First-principles data

trigonal Cu₃LaP₂ (P-3m1, No. 164) by PBEsol => ΔHf -0.64 eV/atom
TaMnGa (I4mm) by PBEsol (remark: without LO-TO splitting) => top zone-centre optical mode 244 cm⁻¹
trigonal CdSbAs (P3m1, No. 156) by LDA => elastic stiffness coefficient c33 93.41 GPa, elastic stiffness coefficient c44 47.70 GPa, Poisson's ratio νH in the Hill approximation 0.313, longitudinal sound velocity vl (polycrystalline) 3.897 km s⁻¹, polycrystalline shear wave velocity 2.034 km s⁻¹, Debye temperature derived from elastic moduli 237.3 K
trigonal CoRh₅ (P-3m1, No. 164) by PBEsol => magnetic moment per atom 0.31 μB/atom
Ir2NiCu2Al5 (Cm) by r²SCAN => average distance from the Ir site to its first coordination shell 2.636 angstrom
YAgO2 (R-3m) by SevenNet-l3i5 (machine-learned potential) => ΔHf -2.27 eV/atom
orthorhombic Ga₃Li (Cmmm, No. 65) by r²SCAN => ΔHf -0.11 eV/atom
Mo4AuGeC2 (P-6m2), -2.4% uniaxial strain along [11-20], other dimensions held by LDA => calculated band gap 0.00 eV